Crystal  Symmetry  Functional  Result
Br2Cs2I2Pb  I4/mmm  r²SCAN+rVV10  nearest neighbours (Pb–Br) 2.93 Å; nearest neighbours (Pb–I) 3.20 Å; nearest neighbours (Cs–I) 3.79 Å
C22H24CdCl2N8O2S2  P-1  r²SCAN+rVV10  nearest neighbours (O–H) 0.98 Å; nearest neighbours (C–H) 1.08 Å; nearest neighbours (C–N) 1.30 Å; nearest neighbours (C–C) 1.39 Å; nearest neighbours (C–S) 1.72 Å; nearest neighbours (H–Cl) 2.17 Å
O6PdPuSr2  R-3  r²SCAN+U  nearest neighbours (Pd–O) 2.01 Å; nearest neighbours (Pu–O) 2.18 Å; nearest neighbours (Sr–O) 2.53 Å
Ni2S3Tl  R-3m  r2SCAN meta-GGA  nearest neighbours (Ni–S) 2.20 Å; nearest neighbours (Tl–Ni) 3.02 Å
Ac2LiO6W  P21/c  r²SCAN+U  nearest neighbours (W–O) 1.98 Å; nearest neighbours (Li–O) 2.14 Å; nearest neighbours (Ac–O) 2.51 Å
HoK3La2Te6  C2/m  r²SCAN+rVV10  nearest neighbours (Ho–Te) 3.10 Å; nearest neighbours (La–Te) 3.23 Å; nearest neighbours (K–Te) 3.47 Å
Th2Zn17  R-3m  r2SCAN meta-GGA  nearest neighbours (Zn–Zn) 2.56 Å; nearest neighbours (Th–Zn) 3.13 Å
Ca2Ge3  Cmcm  r2SCAN meta-GGA  nearest neighbours (Ge–Ge) 2.49 Å; nearest neighbours (Ca–Ge) 3.03 Å
IrMg2Zr  F-43m  r2SCAN meta-GGA  nearest neighbours (Mg–Ir) 2.85 Å; nearest neighbours (Mg–Zr) 2.85 Å
Ta6W  R-3  r2SCAN meta-GGA  nearest neighbours (Ta–W) 2.81 Å
Al2Pt9Rh  P4/mmm  r2SCAN meta-GGA  nearest neighbours (Pt–Al) 2.74 Å; nearest neighbours (Pt–Pt) 2.75 Å; nearest neighbours (Rh–Pt) 2.76 Å
Ca3Ga3O14SbSi2  P321  r2SCAN meta-GGA  nearest neighbours (Si–O) 1.60 Å; nearest neighbours (Ga–O) 1.83 Å; nearest neighbours (Sb–O) 1.98 Å; nearest neighbours (Ca–O) 2.37 Å